v2-sregTM gives a (110) film of Fe5CoNi4 (about 8 Å thick ({310} on the underlying tetragonal axes), with Mn for the outermost Fe) a magnetic moment of 1.93 μB per atom.

HSE gives a neutral Au vacancy in La4Pt3Au [Pm-3m] (32 atoms per supercell) a D(E) averaged from about 0.4 eV below to about 0.4 eV above EF of 0.443 states/eV per atom.

r²SCAN gives Sn incorporated on the Se sublattice in sudovikovite (PtSe2) (substituted fraction x = 1/18) a D(E) averaged from about 0.4 eV below to about 0.4 eV above EF of 0.171 states/eV per atom.

HSE gives MgGa8 [I4/mmm] a volume per atom of 18.5 Å³ per atom.

PBE0 predicts that As incorporated on the S sublattice in Hg3STe2 [I-4m2] (substituted fraction x = 1/5) has a largest local spin magnetic moment μ_spin of 0.224 Bohr magnetons.

r²SCAN gives Hg incorporated on the Cd sublattice (site 1 of 3) in Cd6S5Se [P-4m2] (substituted fraction x = 1/12) an a of 4.195 Å, a c-axis length of 17.77 Å, a doped-site bond distance d_avg, averaged over the 4 nearest neighbours of 2.575 Å and a volume change per atom of 0.244 %.

r²SCAN gives I incorporated on the Se sublattice (next to 4 Cu) in Cu4TeSe5 [Pmmn] (substituted fraction x = 1/20) a substitution energy E_sub of 0.17 eV.

HISS predicts that the (110) surface of Fe3Pt2Pd [P4/mmm] (7.6 Å film) has a work function Φ of 4.63 eV.